First-principles data

compound; symmetry; system; method; remark; isotropic part of the ⁸⁹Y hyperfine tensor [MHz]; ⁸⁹Y uniaxial hyperfine constant (A∥ − a_iso)/2 [MHz]
α-Al2O3; R-3c; Y on Al's site next to interstitial O, charge -1, spin 1/2, about C1 symmetry, nucleus: Y with 7 O at 2.09 to 2.30 Å, part of the defect, 3.87 Å from the atom with the most spin; PBEsol on HSE06 geometries; "this charge is never the stable one; the isotropic part lacks core polarization"; -8.81; -2.35
HfO2; Pca21; Ta on Hf's site next to Y on Hf's site, charge +1, spin 1/2, about C1 symmetry, nucleus: Y with 8 O at 2.18 to 3.04 Å, part of the defect, 2.37 Å from the atom with the most spin; PBEsol on HSE06 geometries; "the electron may be partly the host's own; the isotropic part lacks core polarization"; 1.25; -0.53
bixbyite yttrium oxide; -; calcium–calcium complex (Ca(Y)–Ca(Y)), charge -1, spin 1/2, on the Y site with 6 O at a mean 2.28 Å and the Y site with 6 O at a mean 2.28 Å, about C1 symmetry, nucleus: Y with 6 O at 2.25 to 2.29 Å, 2.29 Å from the atom with the most spin; DD-PBE0 on HSE06 geometries; "this charge is never the stable one; the isotropic part lacks core polarization"; 7.67; -0.17
baddeleyite (zirconia); -; yttrium–scandium complex (Y(Zr)–Sc(Zr)), charge -1, spin 1/2, about C1 symmetry, nucleus: Y with 7 O at 2.16 to 2.36 Å, part of the defect, 2.36 Å from the atom with the most spin; DD-PBE0 on HSE06 geometries; "this charge is never the stable one; the isotropic part lacks core polarization"; 3.45; 0.13
ZrSiO4; I41/amd; N on O's site next to Y on Zr's site, charge 0, spin 1, about Cs symmetry, nucleus: Y with 7 O at 2.20 to 2.38 Å and 1 N at 2.69 Å, part of the defect, 2.69 Å from the atom with the most spin; HSE06; the isotropic part lacks core polarization; 0.62; -1.18
AlN (aluminum nitride); -; yttrium at the aluminum position (Y(Al)), charge +1, spin 1/2, about Cs symmetry, nucleus: Y with 5 N at 2.14 to 2.84 Å, part of the defect, 2.21 Å from the atom with the most spin; r²SCAN on HSE06 geometries; the isotropic part lacks core polarization; -0.78; -13.9
quartz-type germanium dioxide; -; vacancy–yttrium complex (V(O)–Y(Ge)), charge 0, spin 1/2, about C1 symmetry, nucleus: Y with 6 O at 2.07 to 3.01 Å, part of the defect, 3.47 Å from the atom with the most spin; PBEsol on HSE06 geometries; "this charge is never the stable one; the isotropic part lacks core polarization"; -5.77; -0.47
HfZrO4; Pc; Ti on Hf's site next to Y on Hf's site, polar orthorhombic phase, Hf and Zr in alternate (001) planes, charge 0, spin 1/2, about C1 symmetry, nucleus: Y with 7 O at 2.14 to 2.55 Å, part of the defect, 4.67 Å from the atom with the most spin; HSE06; "hardly checked against measurements for such a metal; a lower, rearranged state exists; the isotropic part lacks core polarization"; -1.51; -0.94